* gas-phase dissociative ionization e⁻ + GeMe3(NCO) → GeMe2(NCO) + CH3⁺ + 2 e⁻: r2SCAN-D4//ωB97X-D3(BJ) (remark: not checked against measurements) thermodynamic threshold energy at 0 K 13.29 eV
* interstitial hydrogen close to the interface between pseudomorphic Al0.25Ga0.75N and GaN(0001), 5.3 Å into the GaN from interface 1, the Ga face, (0001), of GaN against Al0.25Ga0.75N, bonded to 1 N at charge +1, bonded to 3 Ga at charge -1: HSE06 (remark: one site in one model; this method missed its lab check) U_eff (q = 0) -1.71 eV
* surface reaction Mo(NH3)Br2(ads) → Mo(NH3)Br(ads) + Br(ads) on the Mo/N-terminated (001) plane of β-Mo2N: harmonic transition-state theory on optB88-vdW//rev-vdW-DF2 (remark: the same calculation in rev-vdW-DF2 missed its lab check on barriers) decadic logarithm of the forward rate coefficient in s⁻¹ at 200 °C 6.7, decadic logarithm of the forward rate coefficient in s⁻¹ at 300 °C 7.8, decadic logarithm of the forward rate coefficient in s⁻¹ at 400 °C 8.6, log10 of the reverse rate constant in s⁻¹ at 300 °C, per site at unit coverages 8.0
* ordered Mg0.5Zn0.5O (Pmc2_1), Sc replacing Mg, an ordered alloy: HSE06 (remark: a further charge may be stable; this method missed its lab check) upper limit of the stable charge-state range 1 e, lower end of the stable charge-state range 0.00 e